Q: What does ωB97M-V//ωB97X-D3(BJ) give for gaseous Mg(EtCp)(NH2) (name: amido(ethylcyclopentadienyl)magnesium) (remark: the ion is at best metastable)?
A: The Mg 3s character of the added electron's orbital in the geometry-optimised anion is 52 %, the added-electron orbital character not attributable to occupied free-atom shells (geometry-optimized anion) is 38 % and the r_rms (added-electron orbital, anion at its optimized geometry) is 3.2 Å.

Task: estimate the PBEsol on r2SCAN geometries result for vacancy-mediated migration of Li in hexagonal AlV2C (space group P6_3/mmc, No. 194) (occupying the Al lattice site, associated with a missing Al atom) (remark: the same calculation in r2SCAN missed its lab check; diffusion in real samples may be far faster).
Answer: activation energy for diffusion including the vacancy formation energy relative to bulk aluminum 3.90 eV

Task: estimate the binary-encounter-Bethe (BEB) theory on G0W0 levels//ωB97X-D3(BJ) result for gaseous In(C5Me5) (name: (pentamethylcyclopentadienyl)indium) (remark: not checked against measurements).
Answer: total EI cross section (50 eV) 30.9 Å², total EI cross section (70 eV) 32.2 Å², total EI cross section (100 eV) 31.0 Å², total EI cross section (200 eV) 24.4 Å², total EI cross section (500 eV) 14.3 Å² and total EI cross section (1000 eV) 8.69 Å²

Task: estimate the HISS result for Mg on Hf's site next to a vacancy of O in monoclinic HfO2 (space group P21/c) (on the O site with 3 Hf neighbours at a mean 2.08 Å, net spin 1 μB at charge -1 and 0 μB at charge -2, in a metastable form at charge -2) (remark: this method missed its lab check).
Answer: transition level ε(-/2-) measured from the VBM 5.78 eV and transition level ε(-/2-) measured down from the CBM 0.80 eV

Q: What does r²SCAN give for K migration by the vacancy mechanism in RuSi (space group Pm-3m) (on Ru's site, paired with a vacancy of Ru)?
A: The Bader charge of K in the lowest-energy configuration is 0.47 e, the μ(K) in the lowest-energy state is 0 Bohr magnetons, the ground-state relaxation volume is 10.9 Å3, the closest K-Si contact in the lowest-energy structure is 2.54 Å and the closest K-Ru contact in the lowest-energy structure is 3.05 Å.

Task: estimate the r²SCAN result for extra Si atom at an interstitial site near the SiO2/Si3N4 interface (1.8 Å into the amorphous SiO2 from interface 1, bonded to 1 N + 2 O + 1 Si at charge +2, bonded to 2 O + 2 Si at charge 0, Fermi level at the VBM of amorphous Si3N4, against Si) (remark: one site in one model; not checked against measurements).
Answer: defect formation energy E_f for q = +1 1.20 eV

Q: What does ωB97X-D3(BJ) give for gaseous SiF3OH?
A: The μ is 2.16 D.

Q: What does r²SCAN give for K on Ru's site in amorphous Ru50Ti50 (mean over sites) (remark: a learned potential made the glass)?
A: The net atomic charge of K from Bader analysis is 0.46 e, the VB(K) is 14.2 Å3, the magnetic moment per K atom is 0 Bohr magnetons and the distance from K to its nearest neighbor is 2.59 Å.

Task: estimate the r²SCAN result for the F-Sn pair (FO–SnGa) in β-Ga2O3 (space group C2/m, No. 12) (charge 0, on the O site with 3 Ga at 1.84 to 1.94 Å and the Ga site with 6 O at 1.94 to 2.07 Å, atom: Sn with 5 O at 2.12 to 2.37 Å and 1 F at 2.70 Å, part of the defect).
Answer: QTAIM atomic charge of Sn in the ground state 1.59 e

Q: What does r²SCAN give for an O atom (bonded to 2 In and 1 Ga; 3.59 Å from the defect) at an O vacancy (charge 0; the missing O was bonded to 4 In; nearest metals In at 1.8 Å, In at 2.1 Å, In at 2.3 Å, In at 2.7 Å and Ga at 3.7 Å) in amorphous In-Ga oxide (In:Ga = 2:1) (remark: such values missed their lab check; a learned potential made the glass)?
A: The ¹⁷O C_Q is 5.41 MHz and the η (EFG) is 0.23.

Q: What does HSE give for Pt on Ti's site in rutile TiO2 (space group P42/mnm) (charge +2, spin 1, about C1 symmetry)?
A: The total spin-up minus spin-down population of the O atoms is 1.64 electrons, the total spin-up minus spin-down population of the Pt atoms is 0.45 electrons and the total spin-up minus spin-down population of the Ti atoms is -0.09 electrons.

Q: What does DD-RSH-CAM give for Fe incorporated on the Sc sublattice (FeSc) in cubic Sc2O3 (space group Ia-3, No. 206) (Wyckoff 8a site, 6-fold coordinated by O, mean neighbour distance 2.12 Å) (remark: this charge state isn't settled)?
A: The minimum Fe–O interatomic distance in charge state +3 is 1.94 Å, the Fe off-site displacement, q = +3 is 0.23 Å, the minimum Fe–O interatomic distance in charge state 0 is 2.06 Å, the Fe off-site displacement, q = 0 is 0.00 Å, the minimum Fe–O interatomic distance in charge state -1 is 2.17 Å and the Fe off-site displacement, q = -1 is 0.00 Å.

Task: estimate the r²SCAN result for Zr-substituted wurtzite ZnO (cation-site fraction 4.17%) with compensating cation vacancies (cation-site fraction 4.17%) (zero stress, one Zn44Zr2O48 special quasirandom structure (SQS)) (remark: not checked against measurements).
Answer: a lattice parameter 3.257 Å and cell length c 5.162 Å

Q: What does r²SCAN give for interstitial O atom in the vicinity of the a-ZrO2/a-Al2O3 interface (in a-Al2O3 2.7 Å from interface 1, nearest neighbours 1 Al + 1 O when q = +2, 2 Al + 1 Zr when q = -2) (remark: one site in one model; a metastable level in HSE06; the same calculation in HSE06 missed its lab check)?
A: The (+2/+1) charge transition level above the VBM of amorphous ZrO2 is 0.69 eV and the (+1/0) charge transition level above the VBM of amorphous ZrO2 is 0.39 eV.

Task: estimate the DD-RSH-CAM result for the Ni interstitial (Ni_i) in tetragonal ordered In0.5Al0.5P (space group P-4m2, No. 115) (remark: a lower state may be missing; this method missed its lab check on levels).
Answer: luminescence band width at 300 K for capture of an electron by the defect with charge +2 0.25 eV

Q: What does GGA-PBEsol give for Si,C-codoped wurtzite AlN with 2.08% of the cation sites occupied by Si and 2.08% of the anion sites by C (zero stress, single Al47SiCN47 SQS, homogeneous polarization switching via the nonpolar h-BN-like phase) (remark: not checked against measurements)?
A: The energy barrier for polarization reversal is 203.0 meV per formula unit, the relative energy of the reversed state (initial state = 0, dopants not redistributed) is 0.0 meV per formula unit and the Ps along c (ΔP/2) is 134.7 μC cm⁻².